First-principles data

DD-PBE0 on HSE06 geometries predicts that Zn(Sn) in rutile SnO₂ [P4₂/mnm] (charge -1, spin 1/2, about Cs symmetry, nucleus: Sn with 6 O at 2.06 to 2.07 Å, 3.72 Å from the atom with the most spin) (remark: the isotropic part lacks core polarization) has an isotropic ¹¹⁹Sn hyperfine coupling constant A_iso of 8.46 MHz and a ¹¹⁹Sn dipolar hyperfine coupling T (A∥ = a_iso + 2T) of -0.46 MHz.
HSE06 predicts that Mg on Ga's site next to Sn on Ga's site in beta-Ga2O3 [C2/m] (charge +1, spin 1/2, on the Ga site with 6 O at a mean 2.00 Å and the Ga site with 6 O at a mean 2.00 Å, about C1 symmetry, nucleus: Sn with 6 O at 1.99 to 2.11 Å, part of the defect, 4.82 Å from the atom with the most spin) (remark: the isotropic part lacks core polarization) has an isotropic ¹¹⁹Sn hyperfine coupling constant A_iso of 1.39 MHz and a ¹¹⁹Sn dipolar hyperfine coupling T (A∥ = a_iso + 2T) of -0.21 MHz.